Computed values

HSE06 predicts that orthorhombic MgGa₂SnN₄ [Pmm2] has a calculated E_g of 1.89 eV.